Crystal; Space group; System; Theory; Remark; Result; measured
Co3 Ga2 Mn1; P-3m1; at 6 GPa; DFT (r2SCAN); -; change in cell volume -2.986 %; -
Ga4 Mn1 Ni5; P4/mmm; -; MACE-MPA-0 (machine-learned potential); -; volume per atom 12.5 Å^3/atom; -
Hg1 Li2 S1 Se3 Si1; P1; P1 order with 50% unlike pairs; hybrid DFT (HSE06); -; configurational energy relative to the ordered Cm structure containing 67% unlike pairs 8.298 meV atom⁻¹; -
Cu4 Nb3; I4/mmm; -; DFT (r2SCAN); -; computed energy gap 0.00 eV; -
In2 Ni4 Sb2 Ti3 Zr1; C2; -; DFT (r2SCAN); doubtful; electron effective mass 0.70 m₀; -
Ga2Mg5Bi; I4/mmm; +1.6% biaxial strain in the (001) plane; DFT (r2SCAN); -; volume per atom 21.9 Å^3/atom; -
Cd3 Hg2 Te5; R3m; +1% biaxial strain in the (11-20) plane; DFT (r2SCAN); -; "strain energy 1.288 meV atom⁻¹; mean in-plane stress (negative in compression) 0.650 GPa"; -
VTe; Cmcm; -; DFT-LDA; -; max. atomic spin moment ms 2.373 μB; -
zeta-Nb2O5; -; -; DFT (PBEsol); -; electron effective mass 1.22 m₀; Nb2O5 (phase not stated): electron mass = 3 m_e (density-of-states)
Pt5 Sn2; P4/mmm; -; HISS; -; bulk elastic modulus 204 GPa; -
Be1 C1 N2; I-42d; +1.5% biaxial strain in the (001) plane; hybrid DFT (HSE06); -; "computed minimum direct band gap 5.994 eV; orientationally averaged effective hole mass (harmonic average) 1.791 m₀; strain energy 1.316 meV atom⁻¹; mean in-plane stress (negative in compression) 1.730 GPa"; -
Hf1 Nb2 Ru6 Ta3; P4mm; -; DFT (r2SCAN); -; "elastic constant C33 329.9 GPa; elastic constant C44 76.54 GPa; isotropic Poisson ratio (VRH) 0.342; aggregate compressional wave velocity VP 5.196 km/s; vt (polycrystal) 2.547 km/s; Debye temperature derived from elastic moduli 338.1 K"; -
CsCl-type RuGa; -; +1.5% biaxial strain in the (001) plane; DFT-LDA; -; "density of states within about 0.2 eV of the Fermi energy 0.905 states/eV per atom; average electron speed at the Fermi level 4.810 10⁵ m/s"; -
S2 Se4 Sn3 Te2 Ti1; P3m1; -; DFT-LDA; -; density of states within about 0.4 eV of the Fermi energy 0.504 states/eV per atom; -
Lu3 Sb2 Te1; P63/mmc; -; PET-MAD-S 1.6 (machine-learned potential); -; lowest zone-center optical phonon frequency (negative if imaginary) 35.72 1/cm; -
As2 In3 Sb1; Immm; +3% biaxial strain in the (001) plane; PET-OMAD-S (machine-learned potential); -; volume per atom 24.9 Å^3/atom; -